Computed values

Crystal	System	Method	Remark	¹⁸¹Ta principal hyperfine constant of smallest magnitude [MHz]	¹⁸¹Ta hyperfine matrix eigenvalue with the middle absolute value [MHz]	Principal ¹⁸¹Ta hyperfine coupling constant (largest in magnitude) [MHz]
monoclinic HfO2	tantalum–barium complex (Ta_Hf–Ba_Hf), charge 0, spin 1/2, about C1 symmetry, nucleus: Ta with 7 O at 1.85 to 2.24 Å, part of the defect, 4.68 Å from the atom with the most spin	hybrid DFT (HSE06)	transition-metal guests' couplings missed their lab check; this charge is never the stable one; the PAW potential made test molecules' isotropic parts too large; the isotropic part lacks core polarization; in a test radical the isotropic part was over 25% off the all-electron value	-0.47	-0.72	-0.81